Simulation summary

When wurtzite-kesterite Ag₂ZnSiS₄ (uniaxially strained by -3% along [001]) is calculated with HISS, the theoretical minimum direct band gap is 3.705 eV, the energy relative to the unstrained structure is 3.473 meV atom⁻¹ and the uniaxial tensile stress (negative in compression) is -1.727 GPa. As measured, unstrained Ag2ZnSiS4 (monoclinic, Pc) has a band gap of 3.28 eV (direct).
We ran SevenNet-l3i5 (machine-learned potential) on MoFe2GaN (P4/mmm) and found that its bulk elastic modulus is 257 GPa.
When Sc2Ni2Zn (Immm) is calculated with HISS, the density of states N(E) averaged over approximately E_F ± 0.2 eV is 0.446 states/eV per atom.
When MgSiO3 post-perovskite (Cmcm) is calculated with PBEsol, the θ_D^el is 899.3 K. Experimentally, MgSiO3 (enstatite, Pbca) has a Debye temperature of 731 K (298 K, from elastic constants, from room-temperature elastic moduli).
We ran HSE06 on Rb2HfCl2I4 (C2/m) and found that its E_form is -1.65 eV per atom.
When Pb₃Se₄ (C2/m, #12) is calculated with PBEsol, the θ_D^el is 126.0 K.
When Zn₄SnSiO₈ (I-4, #82) is calculated with r²SCAN+D3(BJ)-ATM, the E_form is -1.90 eV per atom.
We ran PBEsol on YAuSn (P63mc) and found that its E_form is -0.90 eV per atom.
We ran LDA on Zr₃SSe₅ (P3m1, #156) ((0001) plane strained biaxially by +2%, remaining dimensions unchanged) and found that its energy relative to the unstrained structure is 7.304 meV atom⁻¹ and its average in-plane stress (tensile positive) is 2.640 GPa.
We ran WC on Ca₄SeSF₄ (Cmmm, #65) and found that its highest Γ-point phonon frequency of the simulation cell is 408.5 1/cm.
When Ta₉Sn₂Pb (C2/m, #12) ((100) plane strained biaxially by -3.6%, remaining dimensions unchanged) is calculated with PBEsol (remark: without LO-TO splitting), the highest-frequency Γ mode without LO–TO splitting is 243 1/cm.
When SnPtO₄ (I4₁md, #109) is calculated with PBEsol (remark: without LO-TO splitting), the highest-frequency Γ mode without LO–TO splitting is 767 1/cm.
We ran HSE06+D3(BJ) on SO₃ (P2₁/c, #14) (+2.25% biaxial strain parallel to (001)) and found that its theoretical minimum direct band gap is 7.750 eV, its energy relative to the unstrained structure is 1.860 meV atom⁻¹ and its average in-plane stress (tensile positive) is 0.983 GPa.
When Lu₃TlC (Pm-3m, #221) is calculated with PBEsol, the volumetric mass density is 11.72 g cm⁻³, the mean NN distance is 2.554 Å, the lattice constant a is 4.718 Å and the average nearest-neighbor distance at the 2-coordinate Lu site is 2.359 Å.
We ran MACE-MPA-0 (machine-learned potential) on CaZnO2 (P3121) and found that its G_Hill is 22.10 GPa, its E_Hill is 61.61 GPa, its C11 is 137.8 GPa, its C12 is 107.3 GPa, its C13 is 63.81 GPa and its C33 is 135.7 GPa.
We ran PBEsol on Cd5ZnSSe5 (R3) (remark: doubtful) and found that its ε(0) is 10.7.